Calculations on the Ag_{In} defect in rhombohedral ZnInGaO4 (zinc indium gallium oxide) (R3m, rhombohedral) (ordered configuration, charge state 0, spin S = 2/2) with r2SCAN + T-matrix (remark: not checked against measurements; leaves out scattering by the defect's spin or reorientation; the change in the bonds probably reaches beyond the atoms calculated; the real, disordered material conducts heat much less well) yield a lowest resonant phonon-scattering frequency (sharp or broad, from the scattering phase shifts) of 3.4 THz. With HSE06 ΔSCF, we obtain for a Si atom (bonded to 3 Si at 2.36 to 2.40 Å; 2.1 Å from the defect's centre; 3.4 Å into the Si from the interface) at a Si vacancy (charge 0; 2.1 Å into the Si from the interface) in a stack of 1.5% biaxially tensile-strained SiO2/Si(001) stack (remark: atoms' shifts narrowly missed their lab check; one small model of the interface; atoms move off their sites; the frozen core made Si's shifts 12% too large in test molecules) a core-level Si 2p binding-energy shift (relative to the mean line inside the Si without the defect) of -0.41 eV. With B3LYP-D4/C-PCM, we obtain for the second transition state in the aqueous cleavage of the Ti-N bond of TiF3-NH2 (a cluster model of the oxidised surface of a nitride of Ti) by HF2⁻ (3 further explicit waters, etchant at 1 mol/L, a path on which the metal first binds the new group; at this point: Ti-N breaks) a Ti-N distance (bond to the leaving group) of 2.949 Å and a magnitude of the imaginary frequency of 129 cm-1. Calculations on the etch step (*Ge)GeH3 + *Ge-H → *Ge + *Ge + GeH4(g) (GeH4 leaving, with a neighbour's H; once the site has reacted with 2 H2) on H/Ge(111) at a coverage of one H on every top-layer Ge atom (lateral cell size: 1.25 nm²) with rev-vdW-DF2//r2SCAN+rVV10 (remark: r2SCAN+rVV10 missed its lab check on barriers; may include the relief of strain in an etched pit) yield a reverse barrier (from the adsorbed products) of 0.55 eV. Calculations on an O atom (bonded to 1 Ga and 2 Zn; to 1 Ga and 3 Zn without the defect; 2.96 Å from the defect) at an O vacancy holding two H (charge 0; as two H on metals; the missing O was bonded to 2 Ga and 2 Zn; nearest metals Zn at 1.9 Å, Ga at 2.0 Å, Ga at 2.1 Å, Zn at 2.4 Å and Zn at 3.4 Å) in amorphous 1:3:2 indium-gallium-zinc oxide with LAK on r2SCAN geometries (remark: such values missed their lab check; a learned potential made the glass) yield a quadrupole coupling C_Q of ¹⁷O of 3.68 MHz. With GGA-PBEsol, we obtain for the band of the bend of OH bonded to Hf (2 modes per cell) at the reacting site before the step Hf-O-H* + Ti(OMe)4 → Hf-O-Ti(OMe)3* + MeOH (earlier: HfCl4 binds at O-H and loses Cl as HCl, then H2O replaces the grafted group's Cl with OH, releasing HCl (three times)) on (101) surface of α-cristobalite SiO2 with 4.9 Q³ silanols/nm² (slab model with a cell area of 1.6 nm²) (remark: not checked against measurements; less sure, as it couples to atoms that were held) an infrared intensity (per cell, field normal to the surface) of 3.7 km/mol. With r²SCAN, we obtain for zinc blende GaN co-doped with 25% Zn and 25% Sn on the cation sites (fully relaxed, single Ga24Zn12Sn12N48 SQS) (remark: not checked against measurements) a lattice constant a of 4.634 Å. With r2SCAN-D4/SMD//B3LYP-D4, we obtain for the Si–N bond-breaking reaction of SiH(OH)2-NHSiH3 (a cluster representing silicon nitride) with HF and HCl in water (with 3 extra water molecules treated explicitly, 1 mol L⁻¹ preassembled etchant, via an associative pathway) (remark: this method missed its lab check; the change with temperature is unreliable; ωB97M-V's Si-N barriers are far below those from measured etch rates) a log10 of the Eyring rate per bond in s⁻¹ (80 °C, 1 mol/L of preassociated etchant) of 7.7. Calculations on a surface O atom (bonded to H and Hf, and to In of the adsorbate; accepting an H bond from O; 0.3 Å below the adsorbate-free surface's top heavy atom) beside the adsorbed product of the step O-H* + InMe3 → O-InMe2* + CH4 on hydroxylated monoclinic HfO2(-111), with 2.3 terminal OH, 2.3 bridging OH and 2.3 H2O per nm² (coverage 0.76 per nm²) with r2SCAN+rVV10 (remark: the product may have lower forms) yield a bond length O-H of 0.97 Å, a bond length O-Hf of 2.17 Å, a bond length O-In (to the adsorbate) of 2.21 Å and a hydrogen-bond length from H to its acceptor (accepted from O) of 2.03 Å. With r2SCAN with half a core hole, we obtain for an O atom (neighbours Ga at 1.84 Å (which has 4 O), Ga at 1.87 Å (4 O), Zn at 2.00 Å (4 O), In at 2.34 Å (5 O)) in amorphous 1:4:1 indium-gallium-zinc oxide (pristine, quenched model 5, 1 eV broadening, energies calibrated against the measured ZnO peak) (remark: not checked against measurements; a learned potential made the glass) a peak cross-section of the O K-edge absorption (1st of 2 peaks) of 1.09 Mb and a peak cross-section of the O K-edge absorption (2nd of 2 peaks) of 1.03 Mb. Calculations on Zn at the coincidence interface of Ir(111) with Si-terminated 3C-SiC(111) (substituting on the most open Ir site, one solute atom per 0.77 nm², matched at 4:3 surface cells, rotated by 30°, SiC strained by 1.9% and 1.9%) with r²SCAN (remark: not checked against measurements; an idealized interface, with no sites tried inside the SiC) yield a segregation energy from a substitutional site in bulk Ir (negative if bound) of -0.50 eV. With binary-encounter-Bethe (BEB) theory on Hartree-Fock orbitals with an ωB97M-V threshold, we obtain for gaseous MgH(NEt2) (name: (diethylamido)hydridomagnesium) (remark: not checked against measurements) a total electron-impact ionization cross section at 8 eV of 0.149 Å², a total electron-impact ionization cross section at 10 eV of 0.645 Å², a total electron-impact ionization cross section at 12 eV of 1.36 Å², a total electron-impact ionization cross section at 15 eV of 3.06 Å², a total electron-impact ionization cross section at 20 eV of 6.66 Å² and a total electron-impact ionization cross section at 30 eV of 11.8 Å². With PBEsol on HSE06 geometries, we obtain for the Te_{Si}–C_{Si} complex in Si (charge +1, spin 1/2, about C3v symmetry, nucleus: Si with 1 C at 1.92 Å and 3 Si at 2.36 to 2.41 Å, 1.92 Å from the atom with the most spin, mean of 3 alike) (remark: sensitive to the k-mesh; rough, as it's sensitive to the k-mesh; the isotropic part lacks core polarization) an isotropic ²⁹Si hyperfine coupling a of 5.05 MHz and an axial ²⁹Si hyperfine coupling b (A∥ = a + 2b) of -0.44 MHz. Calculations on the H_{i}–N_{O} complex in theta-Al2O3 (charge 0, at a 3-fold site of O, Cs symmetry, local vibrational mode: the highest of 2, mainly a stretch of N-H) with PBEsol at r2SCAN's lattice yield a harmonic wavenumber of 3410 cm-1. Calculations on Ti-doped antipolar orthorhombic Pbca ZrO2 with 12.5% of the cation sites occupied by Ti (epitaxial constraint: polar phase (001), biaxial strain 0%, orientation of lowest energy for this phase, 1 SQS, Zr28Ti4O64) with GGA-PBEsol (remark: not checked against measurements) yield an energy relative to the polar Pca21 film of -3.6 meV per formula unit. Calculations on an isolated Nb adatom on the bare TaC(100) surface with RPBE (remark: the same calculation in r2SCAN+rVV10 missed its lab check on metal adatoms) yield an adsorption energy from the free atom (negative if bound) of -3.926 eV. Calculations on the hydrolysis of the Si-Si bond in Si(SiH3)(OH)2-SiH3 (a cluster model of silicon) in aqueous solution (neat H₂O, direct path not via an adduct, 4 added explicit H₂O) with r2SCAN-D4/SMD//B3LYP-D4 (remark: this method missed its lab check; the change with temperature is unreliable) yield a log10 of the Eyring rate per bond in s⁻¹ (80 °C, in pure water) of -0.4 and a log10 of the Eyring rate per bond in s⁻¹ (160 °C, in pure water) of 0.1. With r²SCAN, we obtain for In-doped wurtzite Zn0.67Mg0.33O with In on 4.17% of cation sites and charge-compensating vacancies on 2.08% of cation sites (fully relaxed, single Zn29Mg16In2O48 SQS, single domain) (remark: not checked against measurements) a piezoelectric constant e31 of -0.54 C/m², a piezoelectric constant e15 of -0.42 C/m² and a piezoelectric constant e31,f of a clamped film of -1.69 C/m². Calculations on vacancy-mediated migration of palladium in tetragonal intermetallic Ru2Al3 (I4/mmm, tetragonal) (Ru-site substitutional–vacancy pair, vacancy also on the Ru site) with optB86b-vdW on r2SCAN geometries (remark: the same calculation in r2SCAN missed its lab check; an upper bound) yield an activation energy of diffusion at a fixed vacancy concentration of 3.02 eV. With optB88-vdW//rev-vdW-DF2, we obtain for Al(N(CH3)2)(CH3)2 adsorbed on Al-terminated D023-ZrAl3(110) (remark: the same calculation in rev-vdW-DF2 missed its lab check on binding energies; some starts fell apart, so it may be short-lived) a harmonic free energy of adsorption at 10 Pa (200 °C) of -0.43 eV, a harmonic free energy of adsorption at 10 Pa (300 °C) of -0.12 eV and a harmonic free energy of adsorption at 10 Pa (400 °C) of 0.19 eV. Calculations on an O atom (neighbours Ga at 1.90 Å (which has 4 O), Zn at 2.04 Å (4 O), Zn at 2.19 Å (4 O), In at 2.21 Å (5 O); 2.19 Å from the defect) at an O vacancy (charge 0; the missing O was bonded to 3 In and 1 Zn; nearest metals In at 2.2 Å, In at 2.3 Å, Zn at 2.4 Å, Zn at 3.2 Å and Zn at 3.2 Å) in amorphous In-Ga-Zn oxide (In:Ga:Zn = 2:1:3) with r²SCAN (remark: such values missed their lab check; a learned potential made the glass; it may ionize in a larger cell; includes a lasting rearrangement of the glass) yield a quadrupole coupling C_Q of ¹⁷O of -2.41 MHz and a field-gradient asymmetry η of 0.81. With HSE06 on r2SCAN+rVV10 geometries, we obtain for 2H-WSe2 (P63/mmc) with O on 6.25% of the Se sites (2.0×10²¹ cm⁻³) (bulk layered crystal, periodic array of neutral dopants, at the undoped r2SCAN+rVV10 lattice, no spin-orbit coupling) (remark: this method missed its lab check; other states lie between the host-like edges) a calculated change in the band gap on doping (between the host-like band edges) of -0.017 eV. With r²SCAN, we obtain for a Ga vacancy with added H near the interface of Al2SiO5 on GaN(0001) (3.5 Å into the GaN from its (0001) gallium-face interface with Al2SiO5 (interface 1)) (remark: one site in one model; the defect moves or rebonds away from this site; includes a wider rearrangement of the stack; an unsure charge correction; not checked against measurements) a binding energy (positive if bound) relative to a free H atom (charge +4 before and after) of 3.87 eV, a binding energy (positive if bound) relative to a free H atom (charge +3 before and after) of 4.00 eV and a binding energy (positive if bound) relative to a free H atom (Fermi level at the VBM of GaN) of 3.87 eV. Calculations on a Ga atom (bonded to 4 O; to 5 O without the defect; 3.04 Å from the defect) at interstitial H (charge +1; as a hydroxyl; nearest metals Ga at 2.4 Å, Ga at 2.5 Å, Ga at 2.9 Å, Ga at 3.0 Å and Ga at 3.0 Å) in non-crystalline Ga-Zn oxide of metal composition Ga:Zn = 5:1 with HSE06 on r2SCAN geometries (remark: such values missed their lab check; a learned potential made the glass) yield a quadrupole coupling C_Q of ⁷¹Ga of -24.7 MHz.